{"formula": "a 6-atom Rh cluster on θ-TaN(0001), with a full layer of NH in the places of the next N", "case": "lowest form found, unreacted with the surface", "xc": "r2SCAN+rVV10", "remark": "this method missed its lab check; a lower flat form between the capping groups may have been missed; the intact adatom is only metastable; rests on an intact structure that is metastable against reacting with the surface; the program warned about an electronic state; the slab's magnetism may be an artefact; a cluster changed between flat and heaped in this method; an idealized termination; the flat form isn't level", "average adatom–adatom binding energy per atom of the cluster, isolated-adatom reference (positive = attractive) [eV]": 1.55, "detachment energy of one atom to an isolated adatom [eV]": 2.21}
{"formula": "Co_2 on fully CH3-terminated Si(111) (one CH3 on each top Si atom)", "case": "best structure from the search, no reaction with the substrate", "xc": "HSE06+D3(BJ)//r2SCAN+rVV10", "remark": "the same calculation in r2SCAN+rVV10 missed its lab check; may include a change of the surface itself; an atom lies within the surface; the lowest form lies wholly beneath the top layer; includes the cost of raising sunken adatoms to the surface; a much lower form may have been missed; the flat form isn't level", "average adatom–adatom binding energy per atom of the cluster, isolated-adatom reference (positive = attractive) [eV]": 0.03, "detachment energy of one atom to an isolated adatom [eV]": 0.06}
{"formula": "cluster of 3 In atoms on a 4H-SiC(0001) surface whose top-layer Si atoms are each terminated by a single H", "case": "best structure from the search, no reaction with the substrate", "xc": "r2SCAN+rVV10", "remark": "this method missed its lab check", "average adatom–adatom binding energy per atom of the cluster, isolated-adatom reference (positive = attractive) [eV]": 0.83, "detachment energy of one atom to an isolated adatom [eV]": 1.26, "energy released per atom on forming the adsorbed cluster from free gas-phase atoms (positive if exothermic) [eV]": 1.18}
{"formula": "supported Ni_2 cluster on NH2- and NH-covered β-Si3N4(10-10) (4.5 and 4.5 per nm², respectively)", "case": "best structure from the search, no reaction with the substrate", "xc": "DFT (PBEsol)", "remark": "the same calculation in r2SCAN+rVV10 missed its lab check; may include a change of the surface itself; an atom lies within the surface; rests on an intact structure that is metastable against reacting with the surface", "average adatom–adatom binding energy per atom of the cluster, isolated-adatom reference (positive = attractive) [eV]": 0.21, "detachment energy of one atom to an isolated adatom [eV]": 0.42, "formation energy per atom relative to the bulk metal [eV]": 2.66, "energy released per atom on forming the adsorbed cluster from free gas-phase atoms (positive if exothermic) [eV]": 2.80}
{"formula": "a 3-atom Fe cluster on bare C54-TiSi2(001)", "case": "lowest form found, including any reaction with the surface", "xc": "RPBE", "remark": "the same calculation in r2SCAN+rVV10 missed its lab check; may include a change of the surface itself; it reacts with the surface, and a lower structure may well be missing; its magnetic state differs between methods; the thin slab distorts; the surface is metastable, as it has a lower form", "average adatom–adatom binding energy per atom of the cluster, isolated-adatom reference (positive = attractive) [eV]": 0.14, "formation energy per atom relative to the bulk metal [eV]": -0.29, "energy released per atom on forming the adsorbed cluster from free gas-phase atoms (positive if exothermic) [eV]": 4.56}
{"formula": "5-atom Au nanocluster on a single-layer 1T-PtSe2 nanosheet", "case": "best structure from the search, no reaction with the substrate", "xc": "rev-vdW-DF2", "remark": "the same calculation in r2SCAN+rVV10 missed its lab check", "average adatom–adatom binding energy per atom of the cluster, isolated-adatom reference (positive = attractive) [eV]": 0.79, "detachment energy of one atom to an isolated adatom [eV]": 1.14, "formation energy per atom relative to the bulk metal [eV]": 1.10, "energy released per atom on forming the adsorbed cluster from free gas-phase atoms (positive if exothermic) [eV]": 2.27, "fragmentation energy into adsorbed clusters of 3 and 2 atoms [eV]": 1.33}
{"formula": "Sb cluster with 5 atoms on Ir(111)", "case": "best structure from the search, no reaction with the substrate", "xc": "RPBE", "remark": "the same calculation in r2SCAN+rVV10 missed its lab check", "average adatom–adatom binding energy per atom of the cluster, isolated-adatom reference (positive = attractive) [eV]": -0.18, "detachment energy of one atom to an isolated adatom [eV]": -0.32, "energy released per atom on forming the adsorbed cluster from free gas-phase atoms (positive if exothermic) [eV]": 3.80, "fragmentation energy into adsorbed clusters of 3 and 2 atoms [eV]": -0.55}
{"formula": "adsorbed aluminum cluster of 3 atoms on clean InP(110)", "case": "best structure from the search, no reaction with the substrate", "xc": "DFT (PBEsol)", "remark": "the same calculation in r2SCAN+rVV10 missed its lab check; may include a change of the surface itself; the intact adatom is only metastable; the flat form isn't level", "average adatom–adatom binding energy per atom of the cluster, isolated-adatom reference (positive = attractive) [eV]": 0.30, "detachment energy of one atom to an isolated adatom [eV]": 0.64}
{"formula": "adsorbed platinum cluster of 3 atoms on clean RuO2(110)", "case": "best structure from the search, no reaction with the substrate", "xc": "r2SCAN+rVV10", "remark": "this method missed its lab check; the slab's magnetism may be an artefact", "average adatom–adatom binding energy per atom of the cluster, isolated-adatom reference (positive = attractive) [eV]": 0.94, "detachment energy of one atom to an isolated adatom [eV]": 1.56, "formation energy per atom relative to the bulk metal [eV]": 1.71, "energy released per atom on forming the adsorbed cluster from free gas-phase atoms (positive if exothermic) [eV]": 4.40}
{"formula": "Nb_6 cluster on α-cristobalite SiO2(101) (2.4 OSiMe3/nm², 2.4 OH/nm²)", "case": "best structure from the search, no reaction with the substrate", "xc": "r2SCAN+rVV10", "remark": "this method missed its lab check; an atom lies within the surface; may include a change of the surface itself; rests on an intact structure that is metastable against reacting with the surface", "average adatom–adatom binding energy per atom of the cluster, isolated-adatom reference (positive = attractive) [eV]": 3.04}
{"formula": "4-atom In cluster on hydroxylated monoclinic HfO2(-111), with 2.3 terminal OH and 2.3 bridging OH per nm²", "case": "best structure from the search, no reaction with the substrate", "xc": "HSE06+D3(BJ)//r2SCAN+rVV10", "remark": "the same calculation in r2SCAN+rVV10 missed its lab check", "average adatom–adatom binding energy per atom of the cluster, isolated-adatom reference (positive = attractive) [eV]": 0.32, "energy released per atom on forming the adsorbed cluster from free gas-phase atoms (positive if exothermic) [eV]": 1.84, "fragmentation energy into adsorbed clusters of 2 and 2 atoms [eV]": 0.64}
{"formula": "Nb_4 cluster on monolayer WSe2", "case": "best structure from the search, no reaction with the substrate", "xc": "HSE06+D3(BJ)//r2SCAN+rVV10", "remark": "the same calculation in r2SCAN+rVV10 missed its lab check; the intact adatom is only metastable", "average adatom–adatom binding energy per atom of the cluster, isolated-adatom reference (positive = attractive) [eV]": 1.92}
{"formula": "Sn_2 cluster on monolayer MoTe2", "case": "best structure from the search, no reaction with the substrate", "xc": "r2SCAN+rVV10", "remark": "this method missed its lab check", "average adatom–adatom binding energy per atom of the cluster, isolated-adatom reference (positive = attractive) [eV]": 0.79, "detachment energy of one atom to an isolated adatom [eV]": 1.57, "energy released per atom on forming the adsorbed cluster from free gas-phase atoms (positive if exothermic) [eV]": 1.99}
{"formula": "a 5-atom In cluster on Ag(111)", "case": "lowest form found, unreacted with the surface", "xc": "r2SCAN+rVV10", "remark": "this method missed its lab check; a larger cell may hold a lower, longer shape", "average adatom–adatom binding energy per atom of the cluster, isolated-adatom reference (positive = attractive) [eV]": 0.33, "detachment energy of one atom to an isolated adatom [eV]": 0.56, "energy released per atom on forming the adsorbed cluster from free gas-phase atoms (positive if exothermic) [eV]": 2.74, "fragmentation energy into adsorbed clusters of 3 and 2 atoms [eV]": 0.78}
{"formula": "adsorbed rhenium cluster of 3 atoms on clean NiAl(110)", "case": "best structure from the search, no reaction with the substrate", "xc": "RPBE", "remark": "the same calculation in r2SCAN+rVV10 missed its lab check", "average adatom–adatom binding energy per atom of the cluster, isolated-adatom reference (positive = attractive) [eV]": 1.26, "detachment energy of one atom to an isolated adatom [eV]": 2.20, "formation energy per atom relative to the bulk metal [eV]": 2.43, "energy released per atom on forming the adsorbed cluster from free gas-phase atoms (positive if exothermic) [eV]": 4.61}
{"formula": "a 3-atom Pd cluster on W(110), with half a layer of O in threefold hollows (2×1)", "case": "lowest form found, unreacted with the surface", "xc": "r2SCAN+rVV10", "remark": "this method missed its lab check; rests on an intact structure that is metastable against reacting with the surface", "average adatom–adatom binding energy per atom of the cluster, isolated-adatom reference (positive = attractive) [eV]": 0.13, "detachment energy of one atom to an isolated adatom [eV]": 0.26, "energy released per atom on forming the adsorbed cluster from free gas-phase atoms (positive if exothermic) [eV]": 4.36}
{"formula": "magnesium cluster of 6 atoms on Ru(0001) precovered with a complete H layer in fcc threefold hollows", "case": "best structure from the search, no reaction with the substrate", "xc": "RPBE", "remark": "the same calculation in r2SCAN+rVV10 missed its lab check", "average adatom–adatom binding energy per atom of the cluster, isolated-adatom reference (positive = attractive) [eV]": 0.28, "detachment energy of one atom to an isolated adatom [eV]": 0.43, "formation energy per atom relative to the bulk metal [eV]": 0.16, "energy released per atom on forming the adsorbed cluster from free gas-phase atoms (positive if exothermic) [eV]": 1.18, "fragmentation energy into adsorbed clusters of 4 and 2 atoms [eV]": 0.48, "fragmentation energy into adsorbed clusters of 3 and 3 atoms [eV]": 0.07}
{"formula": "In 2-mer on clean Ge(100) reconstructed p(2×2) with buckled dimers", "case": "best structure from the search, no reaction with the substrate", "xc": "HSE06+D3(BJ)//r2SCAN+rVV10", "remark": "the same calculation in r2SCAN+rVV10 missed its lab check; may include a change of the surface itself", "average adatom–adatom binding energy per atom of the cluster, isolated-adatom reference (positive = attractive) [eV]": 0.35, "detachment energy of one atom to an isolated adatom [eV]": 0.71, "energy released per atom on forming the adsorbed cluster from free gas-phase atoms (positive if exothermic) [eV]": 2.79}
{"formula": "a 3-atom Zn cluster on bare GaN(10-10)", "case": "lowest form found, unreacted with the surface", "xc": "r2SCAN+rVV10", "remark": "this method missed its lab check; the flat form isn't level", "average adatom–adatom binding energy per atom of the cluster, isolated-adatom reference (positive = attractive) [eV]": 0.04, "detachment energy of one atom to an isolated adatom [eV]": 0.17, "formation energy per atom relative to the bulk metal [eV]": 0.44, "energy released per atom on forming the adsorbed cluster from free gas-phase atoms (positive if exothermic) [eV]": 1.24}
{"formula": "6-atom Ag nanocluster on a single-layer 1T-SnS2 nanosheet", "case": "best structure from the search, no reaction with the substrate", "xc": "DFT (PBEsol)", "remark": "the same calculation in r2SCAN+rVV10 missed its lab check", "average adatom–adatom binding energy per atom of the cluster, isolated-adatom reference (positive = attractive) [eV]": 0.22, "detachment energy of one atom to an isolated adatom [eV]": 0.37, "formation energy per atom relative to the bulk metal [eV]": 0.93, "energy released per atom on forming the adsorbed cluster from free gas-phase atoms (positive if exothermic) [eV]": 2.16, "fragmentation energy into adsorbed clusters of 4 and 2 atoms [eV]": 1.00, "fragmentation energy into adsorbed clusters of 3 and 3 atoms [eV]": 0.83}
{"formula": "adsorbed antimony cluster of 4 atoms on clean TaC(100)", "case": "best structure from the search, no reaction with the substrate", "xc": "RPBE", "remark": "the same calculation in r2SCAN+rVV10 missed its lab check", "average adatom–adatom binding energy per atom of the cluster, isolated-adatom reference (positive = attractive) [eV]": -0.15, "detachment energy of one atom to an isolated adatom [eV]": 0.17, "energy released per atom on forming the adsorbed cluster from free gas-phase atoms (positive if exothermic) [eV]": 2.47, "fragmentation energy into adsorbed clusters of 2 and 2 atoms [eV]": 0.98}
{"formula": "Cu_5 on F-terminated TiN(111), F filling every site of the next N layer", "case": "best structure from the search, no reaction with the substrate", "xc": "r2SCAN+rVV10", "remark": "this method missed its lab check; the intact adatom is only metastable; an idealized termination", "average adatom–adatom binding energy per atom of the cluster, isolated-adatom reference (positive = attractive) [eV]": 1.84, "detachment energy of one atom to an isolated adatom [eV]": 2.50}
{"formula": "a 4-atom Mn cluster on monolayer MoSe2", "case": "lowest form found, unreacted with the surface", "xc": "rev-vdW-DF2", "remark": "the same calculation in r2SCAN+rVV10 missed its lab check", "average adatom–adatom binding energy per atom of the cluster, isolated-adatom reference (positive = attractive) [eV]": 0.92, "energy released per atom on forming the adsorbed cluster from free gas-phase atoms (positive if exothermic) [eV]": 1.65}
{"formula": "6-atom Re cluster on hydroxylated α-Al2O3(0001), with 15.3 bridging OH per nm²", "case": "best structure from the search, no reaction with the substrate", "xc": "DFT (PBEsol)", "remark": "the same calculation in r2SCAN+rVV10 missed its lab check; rests on an intact structure that is metastable against reacting with the surface", "average adatom–adatom binding energy per atom of the cluster, isolated-adatom reference (positive = attractive) [eV]": 4.73, "detachment energy of one atom to an isolated adatom [eV]": 7.22, "formation energy per atom relative to the bulk metal [eV]": 3.39, "energy released per atom on forming the adsorbed cluster from free gas-phase atoms (positive if exothermic) [eV]": 5.40, "fragmentation energy into adsorbed clusters of 4 and 2 atoms [eV]": 8.14, "fragmentation energy into adsorbed clusters of 3 and 3 atoms [eV]": 8.76}